Task: estimate the r2SCAN+rVV10 result for the ligand transfer F* + HCOOH → HCOO* + HF, which hands HCOO to a top Zn atom (originally bonded to 5 F) on (110) ZnF2 (1.65 nm² slab cell).
Answer: oxygen-zinc distance in the transition-state geometry, for the bond that forms 2.00 Å, hydrogen-fluorine distance in the transition-state geometry, for the bond that forms 1.11 Å, r(H-O) at the TS, bond broken 1.29 Å, F-Zn distance at the transition state, a bond that the reaction breaks, shorter of two 2.05 Å, F–Zn distance at the saddle point, longer of two bonds broken by the reaction 2.89 Å and ω_imag at the TS, lower bound on its absolute value 169 cm-1